Crystal  Space group  Case  Functional  Remark  Result
SrPtH4  Immm  on the lattice of CaPtH4  OFR2  -  calculated smallest direct gap 1.842 eV
RbAuS2  #127  -  HSE06 hybrid DFT  -  calculated smallest direct gap 2.590 eV
CdZn3TeSSe2  #38  -  DFT-LDA  doubtful: the gap is so narrow that the bands may be crossed or inverted  calculated smallest direct gap 0.062 eV
BaInP  #156  -  HSE06 hybrid DFT  -  calculated smallest direct gap 0.817 eV
SnH4  #15  at 2 GPa  DD-RSH-CAM  -  calculated smallest direct gap 7.117 eV
Y2InAlS6  #146  -  HSE06 hybrid DFT  -  calculated smallest direct gap 2.925 eV; hole mass (harmonic mean over directions) 0.526 m_e
rhombohedral BiAlO3  R3c  +2.4% biaxial strain in the (11-20) plane  HSE06 hybrid DFT  -  calculated smallest direct gap 4.193 eV
ScInCO  #166  -  B3PW91  -  calculated smallest direct gap 1.018 eV